## ordered Ga₀.₈₇₅Al₀.₁₂₅As₀.₈₇₅Sb₀.₁₂₅ [R3m, no. 160], neutral antimony on the gallium site (Sb_Ga) (site 3 of 7), 48-atom supercell, elemental reference states
SevenNet-0+D3(BJ) (machine-learned potential) results
E_f: 1.37 eV

## SrCaPdGa [Amm2]
PET-OMat-S (machine-learned potential) results
G_Hill: 15.28 GPa
Young's modulus (Voigt–Reuss–Hill average): 39.19 GPa
Poisson's ratio (Voigt–Reuss–Hill average): 0.283
aggregate compressional wave velocity VP: 3.358 km s⁻¹
transverse sound velocity vt of the polycrystalline aggregate: 1.848 km s⁻¹
Debye temperature (elastic): 201.5 K

## Hf1 Pt2(101) surface [I4/mmm, no. 139], d_slab = 12.7 Å
r2SCAN+SOC results
remark: doubtful: it includes the strain energy of another functional's geometry
surface formation energy: 2.07 J m-2

## Ba2HfO4 [I4/mmm]
r²SCAN results
E_f: -3.42 eV atom⁻¹

## ordered Ge₂.₅Si₁.₅C(100) surface [Imm2, no. 44], d_slab = 7.2 Å
r²SCAN results
mean NN distance: 2.143 Å
slab thickness between the outermost nuclei: 6.762 Å
separation of the closest pair of atoms: 1.859 Å

## Cd3 Hg4 S1 Te6 [P1, no. 1], indium at the mercury position (In_Hg) (site 2 of 4), 1 out of 8
HSE results
remark: doubtful: it includes the strain energy of another functional's geometry
ΔE_sub: 0.29 eV

## Pt2 Se6 Sn1, indium at the tin position (In_Sn) in a sheet, 1 out of 4
MACE-MPA-0 (machine-learned potential) results
ΔE_sub: -0.06 eV

## Cr2SbTe6 [P-31m], (11-20) surface, 3.5 Å film
LDA+SOC results
remark: not the ground state
near-Fermi-level density of states (DOS, window half-width ≈ 0.2 eV): 0.448 states/eV per atom
highest spin moment of any atom: 3.402 μ_B
maximum absolute site-resolved orbital moment m_orb: 0.027 μ_B

## B1 Mg1 Mn1 Y2 [P4/mmm, no. 123]
MACE-MPA-0 (machine-learned potential) results
G_Hill: 28.01 GPa
Young's modulus (Voigt–Reuss–Hill average): 69.06 GPa
C11: 130.3 GPa
C12: 15.64 GPa
C13: 11.90 GPa
C33: 67.47 GPa

## Al1 Mg2 Na1 S4 [I4̄2m, no. 121], neutral magnesium on the aluminum site (Mg_Al), 64-atom supercell, elemental reference states
r²SCAN results
E_f: 2.09 eV

## MgAg2SnS4 [P-42m], Cl substituting for S, 1 in 16
HISS results
computed maximum bandgap in the neighbourhood of the Fermi energy: 1.172 eV
computed energy gap between occupied and unoccupied states: 1.172 eV
net spin magnetisation per cell: 1 μ_B
highest spin moment of any atom: 0.215 μ_B

## ramsdellite-type titanium(IV) oxide, calcium at the titanium position (Ca_Ti), 12.5% Ca substitution
DD-PBE0 results
computed energy gap between occupied and unoccupied states: 2.110 eV
net spin magnetisation per cell: 2 μ_B
highest spin moment of any atom: 0.732 μ_B

## Sb1 Sc1 Se1 [P4/nmm, no. 129]
GGA-PBEsol results
mean atomic volume: 23.2 Å³/atom

## BeGeN2 [I-42d]
r2SCAN+SOC results
hole effective mass (harmonic mean over directions): 0.554 m0

## C1 Hf4 N6 Ti3 [R3m, no. 160], tin at the titanium position (Sn_Ti) (site 1 of 3), 8.33% Sn substitution
r²SCAN results
near-Fermi-level density of states (DOS, window half-width ≈ 0.4 eV): 0.329 states/eV per atom

## Al1 N2 Y1 [P4̄m2, no. 115], neutral yttrium vacancy defect (Vac_Y), calculated in a cell of 32 atoms
PBEsol+SOC results
net spin magnetisation per cell: 2.998 μ_B
highest spin moment of any atom: 0.394 μ_B
maximum absolute site-resolved orbital moment m_orb: 0.001 μ_B

## Ti5Zn2Al [I4/mmm]
BEEF-vdW results
near-Fermi-level density of states (DOS, window half-width ≈ 0.2 eV): 1.064 states/eV per atom

## Bi1 Ti2(100) surface [I4/mmm, no. 139], d_slab = 8.1 Å
BEEF-vdW results
near-Fermi-level density of states (DOS, window half-width ≈ 0.2 eV): 1.609 states/eV per atom

## Mn2CoZn [P4mm], (110) surface, 4.0 Å film
v2-sregTM results
work function Φ: 4.58 eV

## BiGaTeO6 [P312], (11-20) surface, 7.8 Å film
TM results
EA: 4.66 eV

## YFeC [P42/mmc], neutral Y vacancy, 24-atom cell, from the pure elements
LDA results
remark: doubtful: it includes the strain energy of another functional's geometry
E_f: 6.76 eV

## ordered Cd₀.₂Hg₀.₄Zn₀.₄S [Cm, no. 8]
r²SCAN results
E_f: -0.61 eV atom⁻¹

## Fe4 Ge1, thin (110)-oriented layer, ≈9-Å-thick layer
HSEsol results
magnetic moment: 2.32 μ_B/atom

## B1 Ca1 N1 Ru1 [P4/nmm, no. 129], oxygen at the nitrogen position (O_N), 1 out of 8
r²SCAN results
ΔE_sub: -3.37 eV